formula; symmetry; case; method; remark; result
trigonal NbWMo; P3m1; (11-20) slab, slab thickness = 4.5 Å; GGA-PBEsol; -; D(E) averaged from about 0.2 eV below to about 0.2 eV above EF 1.138 states/eV per atom
orthorhombic manganese phosphide; Pnma; (001) slab, slab thickness = 11.7 Å; rVV10; -; "D(E) averaged from about 0.2 eV below to about 0.2 eV above EF 0.581 states/eV per atom; spin polarization around the Fermi energy -33.94 %; maximum local spin moment 2.241 μB"
beta-PdCu; -; (110) slab, slab thickness = 6.4 Å; DFT-LDA; doubtful; D(E) averaged from about 0.2 eV below to about 0.2 eV above EF 0.767 states/eV per atom
manganese aluminum germanide; -; (001) thin film, film thickness ~12 Å; GGA-PBEsol; -; "D(E) averaged from about 0.2 eV below to about 0.2 eV above EF 0.517 states/eV per atom; spin polarization around the Fermi energy -8.05 %; maximum local spin moment 1.970 μB"
cubic MgLu2Ga; Fm-3m; -; GGA-PBEsol; -; "D(E) averaged from about 0.2 eV below to about 0.2 eV above EF 0.610 states/eV per atom; mean magnitude of the group velocity on the Fermi surface 3.769 10⁵ m/s"
orthorhombic TaW; Cmmm; (100) slab, slab thickness = 9.6 Å; PW91; -; D(E) averaged from about 0.2 eV below to about 0.2 eV above EF 1.231 states/eV per atom
orthorhombic GeSiC; Imm2; -; rVV10; -; D(E) averaged from about 0.2 eV below to about 0.2 eV above EF 0.084 states/eV per atom
MoN; P63/mmc; (11-20) surface, 7.1 Å film; r²SCAN; -; D(E) averaged from about 0.2 eV below to about 0.2 eV above EF 0.561 states/eV per atom
hexagonal iron selenide; P63/mmc; (10-10) slab, slab thickness = 6.4 Å; GGA-PBEsol; -; "D(E) averaged from about 0.2 eV below to about 0.2 eV above EF 1.235 states/eV per atom; spin polarization around the Fermi energy -48.89 %; maximum local spin moment 1.784 μB"
monoclinic Ta2TiVC4; C2/m; -; GGA-PBEsol; -; D(E) averaged from about 0.2 eV below to about 0.2 eV above EF 0.413 states/eV per atom
tetragonal Zr2CN; P4/mmm; (110) slab, slab thickness = 9.3 Å; AM05; -; D(E) averaged from about 0.2 eV below to about 0.2 eV above EF 0.204 states/eV per atom
cadmium oxide; -; (10-10) thin film, thickness ≈ 12 Å, Ni substituted for the outermost Cd; vdW-DF-C09; -; "D(E) averaged from about 0.2 eV below to about 0.2 eV above EF 0.412 states/eV per atom; spin polarization around the Fermi energy -73.32 %; maximum local spin moment 1.321 μB"
Ag2NiSn; -; (100) thin film, roughly 9 angstroms thick, using the ordered phase's crystallographic axes, outermost nickel atoms replaced by cobalt; GGA-PBEsol; -; "D(E) averaged from about 0.2 eV below to about 0.2 eV above EF 0.771 states/eV per atom; spin polarization around the Fermi energy -29.42 %; maximum local spin moment 1.282 μB"
MnP-type CrP; Pnma; -; r²SCAN; -; D(E) averaged from about 0.2 eV below to about 0.2 eV above EF 0.728 states/eV per atom
cubic PdAu; Pm-3m; (110) slab, slab thickness = 9.1 Å; DFT-LDA; doubtful; D(E) averaged from about 0.2 eV below to about 0.2 eV above EF 0.770 states/eV per atom
orthorhombic Zr3CN2; Immm; (010) slab, slab thickness = 4.6 Å; GGA-PBEsol; -; D(E) averaged from about 0.2 eV below to about 0.2 eV above EF 0.452 states/eV per atom
rhombohedral Ta2BP; R-3m; (11-20) slab, slab thickness = 8.3 Å; GGA-PBE; -; D(E) averaged from about 0.2 eV below to about 0.2 eV above EF 0.542 states/eV per atom
C54 titanium digermanide; -; (100) slab, slab thickness = 8.7 Å; GGA-PBEsol; -; D(E) averaged from about 0.2 eV below to about 0.2 eV above EF 0.647 states/eV per atom
hexagonal dihafnium sulfide; P63/mmc; -; DFT-LDA; -; D(E) averaged from about 0.2 eV below to about 0.2 eV above EF 0.425 states/eV per atom
ordered W0.5Mo0.5Si2; -; (010) thin film, thickness ≈ 8 Å, indexed as {001} in the underlying tetragonal cell, As substituted for the outermost Si; PW91; doubtful; D(E) averaged from about 0.2 eV below to about 0.2 eV above EF 0.780 states/eV per atom
CuZr2; -; (001) film, about 11 Å thick; GGA-PBEsol; -; D(E) averaged from about 0.2 eV below to about 0.2 eV above EF 1.603 states/eV per atom
AgAl3; -; (010) thin film, thickness ≈ 12 Å, indexed as {110} in the underlying cubic cell, Co substituted for the outermost Ag; GGA-PBE; doubtful; D(E) averaged from about 0.2 eV below to about 0.2 eV above EF 0.509 states/eV per atom
monoclinic ordered PdGe0.5Si0.5; P21; (100) slab, slab thickness = 9.9 Å; GGA-PBEsol; -; D(E) averaged from about 0.2 eV below to about 0.2 eV above EF 0.346 states/eV per atom
orthorhombic PtPd2Ni3Si3; Amm2; (010) slab, slab thickness = 15.7 Å; GGA-PBEsol; -; D(E) averaged from about 0.2 eV below to about 0.2 eV above EF 0.297 states/eV per atom